Simulation summary

formula & symmetry & case & theory & remark & result \\
\hline
Co2B & I4/mcm & Ag substituting for Co, 1 in 16 & DFT (PBEsol) & - & density of states N(E) averaged over approximately E_F ± 0.4 eV 1.002 states/eV per atom; near-E_F spin polarization -44.68 %; total spin magnetic moment of the cell 13.09 μB; maximum spin magnetic moment on a single atom 1.258 μB \\
CdZn2Se2Te(11-20) surface & P3m1 & 4.2 Å thick & HISS+SOC & - & ionization potential (IP) 6.5 eV \\
Sc2CF2 & R-3m & sheet, 2 layers & SevenNet-l3i5+D3(BJ) (machine-learned potential) & - & energy of cleavage 0.7 J/m^2 \\
Cd4ZnS4Se & Imm2 & (010) surface, 8.1 Å film & hybrid DFT (HSE06) & - & calculated direct band gap 2.466 eV \\
RuCuAl2 & Fm-3m & - & vdW-DF-C09 & - & density of states N(E) averaged over approximately E_F ± 0.2 eV 0.400 states/eV per atom; ⟨v_F⟩ 6.890 10⁵ m/s \\
Al2SSe2 & I41md & - & hybrid DFT (HSE06) & - & calculated maximum gap around the Fermi energy 3.575 eV; calculated ε(lowest unoccupied) − ε(highest occupied) 3.575 eV \\
Ge4SeSTe2 & - & sheet & DFT (LDA) & doubtful & E_vac − E_CBM 3.8 eV \\
B2 ScPt(110) surface & Pm-3m & 11.5 Å thick & DFT (r2SCAN) & - & work function 3.6 eV \\
MgYPt2 & Fm-3m & neutral yttrium vacancy, 32-site supercell & DFT (PBEsol) & - & density of states N(E) averaged over approximately E_F ± 0.4 eV 0.408 states/eV per atom \\
ordered Cd0.2Hg0.8S0.4Se0.6 & I-4m2 & - & DFT (PBEsol) & - & lowest zone-center optical phonon frequency (negative if imaginary) 17.89 cm-1 \\
Fe6CoPd5 & Immm & - & PBEsol+DMFT & - & maximum dynamically screened moment of a d shell in the paramagnetic state 2.629 μB; maximum instantaneous local moment of a d shell 2.821 μB \\
FePtCu2(100) surface & I-4m2 & 7.4 Å thick & DFT (PBEsol) & - & work function 4.9 eV \\
ordered Ta0.5Nb0.5CoCu & Cm & neutral copper vacancy (next to 1 Co and 5 Cu), vs. pure elements, 36 atoms/cell & r2SCAN+rVV10 & - & ΔE_f 1.5 eV \\
ordered Pb2SnTe1.5Se1.5 & C2/m & - & PET-OMAD-S (machine-learned potential) & - & transverse sound velocity v_t of the polycrystalline aggregate 1.643 km s⁻¹; Debye temperature derived from elastic moduli 175.6 K \\
RhCo & P4/mmm & - & PET-OMat-S (machine-learned potential) & - & lowest zone-center optical phonon frequency (negative if imaginary) 180.5 cm-1 \\
Ti3Co2Ga3 & P-62m & - & DFT (LDA) & doubtful: it includes the strain energy of another functional's geometry & ΔE_f -0.6 eV per atom \\
ordered PbS0.5Se0.25Te0.25 & R-3m & - & HSE12 & - & calculated VBM–CBM gap 1.0 eV \\
La5RuTe4 & - & (001) film, about 10 Å thick (on the ordered crystal's own axes), with Ti for the outermost Ru & DFT (r2SCAN) & - & magnetic moment 0.4 μ_B/atom \\
YbFe2Ge2 & I4/mmm & (100) surface, 7.7 Å film & HISS & doubtful: the result may owe much to the strain of another method's geometry & magnetic moment 0.9 μ_B/atom \\
Sr2Cu & Pnma & calcium dopant on a strontium site (site 1 of 2), 1 out of 16 & r2SCAN+SOC & - & density of states N(E) averaged over approximately E_F ± 0.4 eV 0.811 states/eV per atom \\
Pd5AuIn3 & P63/mcm & copper dopant on a palladium site (14-fold site), 1 out of 20 & DFT (PBEsol) & - & density of states N(E) averaged over approximately E_F ± 0.4 eV 0.359 states/eV per atom \\
V2WFe(110) surface & Fm-3m & 8.3 Å thick & SG4 & - & γ_surf 3.3 J/m^2 \\
CrAl2 & Cmcm & neutral chromium vacancy, 48-site supercell & AM05 & - & density of states N(E) averaged over approximately E_F ± 0.4 eV 0.524 states/eV per atom; near-E_F spin polarization -4.04 %; total spin magnetic moment of the cell 2.502 μB; maximum spin magnetic moment on a single atom 2.044 μB \\
Sb2Se2Te & R-3m & arsenic dopant on a selenium site, 1 out of 14 & DFT (r2SCAN) & doubtful: it includes the strain energy of another functional's geometry & substitution energy 0.9 eV \\
beta-Si3N4 & P63/m & antimony dopant on a silicon site, 1 out of 12 & TPSS & doubtful: the moment doesn't fit the electron count, so bands are partly filled on this k-mesh & total spin magnetic moment of the cell 0.500 μB; maximum spin magnetic moment on a single atom 0.106 μB \\
MnPd4(001) surface & I4/m & 5.9 Å thick & vdW-DF-C09 & not the ground state & density of states N(E) averaged over approximately E_F ± 0.2 eV 0.997 states/eV per atom; near-E_F spin polarization 20.28 %; maximum spin magnetic moment on a single atom 4.260 μB \\
Ra2LaOsO6 & Fm-3m & - & DFT (r2SCAN) & not the ground state & length of lattice vector a 8.675 Å; density 8.925 g/cm³; mean NN distance 2.232 Å; smallest interatomic separation 1.972 Å \\
CrZn3Ir5 & Imm2 & - & DFT (PBEsol) & - & magnetic moment 0.1 μ_B/atom \\
Ca2LaIr & Pnma & - & HSE12s & - & calculated VBM–CBM gap 0.0 eV \\
ordered Cs0.5Rb0.5NpCuS3 & Amm2 & - & HISS & - & maximum spin magnetic moment on a single atom 2.898 μB \\
Cs2K2ZnSb2 & R-3m & - & TPSSh & - & calculated VBM–CBM gap 1.6 eV \\
Ga6N3P2As & Pm & cadmium dopant on a gallium site (site 4 of 6), 1 out of 12 & r2SCAN+D3(BJ) & - & substitution energy 1.8 eV \\